Calculated properties

According to HSE06, a (001) slab of perovskite yttrium scandate (5.4-Å-thick slab) has a calculated E_g^dir of 4.832 eV. At the r2SCAN level, Mo substituting for Mn in TiW2Mn in P4/nmm (12.5% Mo) shows a length of lattice vector a of 4.359 angstrom, a c lattice constant of 6.202 angstrom, a mean dopant-site bond length (CN = 8) of 2.665 angstrom and a relative variation of the volume per atom of 1.043 %. According to r2SCAN, a neutral vacant Cu site (Va(Cu)) in Rh₄CuAl₃ in R3̄m (32-atom supercell) has a DOS near E_F (about ±0.4 eV) of 0.373 states/eV per atom. At the PET-OMat-S (machine-learned potential) level, Pd₄NiPt₄ in I4/mmm shows a single-crystal elastic constant C44 of 72.71 GPa, a Γ-point frequency of the computational cell's topmost phonon branch of 189.5 cm-1, a mixing enthalpy with respect to I4/mmm Pd₄Ni₅ and I4/mmm Pd₄Pt₅ of -13.18 meV/atom, a Poisson's ratio (Hill) of 0.378, a longitudinal acoustic velocity (polycrystalline average) of 4.153 km/s and an isotropic aggregate V_S of 1.842 km/s. At the r2SCAN level, Pb at the Al position (Pb(Al)) (next to 3 Al, 12 Fe and 1 Nb) in NbFe₈Al₃ in P3m1 (1 out of 9) shows a length of lattice vector a of 4.843 angstrom, a c lattice constant of 7.818 angstrom, a mean dopant-site bond length (CN = 16) of 2.911 angstrom and a relative variation of the volume per atom of 2.353 %. At the HSE06@PBE level, a neutral Se-on-Te antisite (Se(Te)) in Cd₂SeTe in P4̄m2 (32-atom supercell) shows a calculated widest band gap in the vicinity of the Fermi level of 1.108 eV and a calculated E_gap (HOMO-LUMO) of 1.108 eV. At the r2SCAN level, Ga at the Zn position (Ga(Zn)) (site 2 of 3) in ScZn₃AlO₆ in R3m (1 out of 12) shows a length of lattice vector a of 3.217 angstrom, a c lattice constant of 41.36 angstrom, a mean dopant-site bond length (CN = 4) of 1.887 angstrom and a relative variation of the volume per atom of 0.584 %. According to r2SCAN, the (100) surface of InAlAsSb in Pmn21 (19.5 Å film) has an ionization energy of 5.11 eV. At the PBEsol level, a neutral Ga vacancy in Sc4NiCu2Ga in R-3m (32-atom cell, from the pure elements) shows a formation energy E_f of 2.04 eV. According to r²SCAN+rVV10, Ge at the In position (Ge(In)) in Hf₃Zr₃In in P6₃/m (1 out of 4) has a DOS near E_F (about ±0.4 eV) of 0.878 states/eV per atom. At the r2SCAN level, a (112̄0) slab of SrNi₂F₆ in P3̄1m (10.4-Å-thick slab) shows a highest spin magnetic moment among all atomic sites of 1.754 Bohr magnetons. At the r2SCAN level, a (010) slab of La₆Te₃SeS₂ in C2/m (6.4-Å-thick slab) shows a vacuum work function of 2.43 eV. At the HSE06 level, a neutral Bi interstitial in Zr8Bi in I4/mmm (27-atom cell) shows a DOS near E_F (about ±0.4 eV) of 0.796 states/eV per atom. At the vdW-DF-cx level, Ge at the Sn position (Ge(Sn)) in kesterite-type CZTSe (1 out of 4) (remark: doubtful: it includes the strain energy of another functional's geometry) shows a substitution energy E_sub of 0.31 eV. According to r2SCAN, a neutral vacant Ti site (Va(Ti)) (3-fold site) in Ti₇As₂S₂ in Imm2 (33-atom supercell) has a DOS near E_F (about ±0.4 eV) of 0.709 states/eV per atom. According to PBEsol, Ge at the As position (Ge(As)) (site 1 of 2) in In₈N₃As₅ in I4̄m2 (1 out of 10) has a substitution energy E_sub of 0.87 eV.